Simulation summary

When MoRuGe [P-6m2] is calculated with r²SCAN, the electronic density of states near the Fermi level (within about 0.2 eV) is 0.361 states/eV per atom and the average electron speed at the Fermi level is 5.336 10⁵ m/s.

We ran PET-OMat-S (machine-learned potential) on the (101) surface of CaCo2As2 [I4/mmm] (7.4 Å film) and found that its E_surf is 0.86 J m⁻².

When a (11-20) slab of mercury zinc telluride (Hg3ZnTe4) [R3m, #160] (d_slab = 4.5 Å) is calculated with PBEsol, the E_surf is 0.16 J m⁻².

We ran PBEsol on substitutional Ga on the Zn site (site 2 of 3) in intermetallic Ba2Zn4In3Sn [C222, #21] (sublattice concentration 1/12) and found that its energy of substitution is -0.34 eV.

When AlGaNb2O8 [Cm] is calculated with AM05 (remark: doubtful: it includes the strain energy of another functional's geometry), the formation energy is -2.67 eV/atom.

When substitutional Co on the Sb site in alpha-antimony(III) telluride (sublattice concentration 1/14) is calculated with rVV10, the energy of substitution is 0.95 eV.

When a (1 0 0) slab of AgZnPO4 (silver zinc phosphate) [I-4, #82] (d_slab = 10.2 Å) is calculated with HSE06, the calculated minimum direct band gap is 3.872 eV.

We ran HSE06 on substitutional Zn on the Ni site in nickel gallium silicide (Ni2GaSi) [P4/mmm, #123] (sublattice concentration 1/16) and found that its electronic density of states near the Fermi level (within about 0.4 eV) is 0.169 states/eV per atom.

We ran mBEEF on substitutional Se on the Br site in Tl2PdCl3Br [Amm2, #38] (sublattice concentration 1/4) and found that its calculated largest eigenvalue gap in the neighborhood of the Fermi level is 0.562 eV and its calculated electronic gap between occupied and empty levels is 0.334 eV.

We ran r²SCAN on the neutral Ca vacancy (5-fold site) in Ca5P3H [P63/mcm, #193] (calculated in a cell of 36 atoms) and found that its mean radial displacement of the defect's first coordination shell (positive outward) is 0.180 angstrom and its largest displacement of a host atom is 0.311 angstrom.

When a (110)-oriented film of intermetallic TiAg2Al (thickness ≈ 8 Å) is calculated with WC, the net magnetic moment μ is 0.33 μ_B/atom.

When SnGe4S3Te2 [R3m] is calculated with PET-OMAD-S (machine-learned potential), the bulk modulus is 43 GPa.

We ran rMS-RPBEl on intermetallic V7Rh(1 0 0) [I4/mmm, #139] (d_slab = 10.4 Å) and found that its work function φ is 4.54 eV.

When the neutral N vacancy in NiN2S2 [C2/m, #12] (calculated in a cell of 35 atoms) is calculated with r²SCAN (remark: doubtful: the moment doesn't fit the electron count, so bands are partly filled on this k-mesh), the calculated largest eigenvalue gap in the neighborhood of the Fermi level is 0.315 eV and the calculated electronic gap between occupied and empty levels is 0.000 eV.

We ran MS1 on substitutional Pb on the In site (7-fold site) in intermetallic Au5In3 [Cmcm, #63] (sublattice concentration 1/12) and found that its electronic density of states near the Fermi level (within about 0.4 eV) is 0.310 states/eV per atom.

When Cd2Si2As3P [C2, #5] is calculated with r²SCAN, the formation energy is -0.23 eV/atom.